First-principles data

Crystal & Symmetry & Theory & Remark & Formation energy [eV/atom] \\
\hline
LaZnFeO$_{4}$ & R3m & r²SCAN & doubtful: it includes the strain energy of another functional's geometry & -2.31 \\